Computed values

formula  method  interfacial energy σ [J m⁻²]
Mo on Cd2SeTe(001)  r2SCAN meta-GGA  1.52
ZrC on AlGaN2(000-1)  r2SCAN meta-GGA  -0.55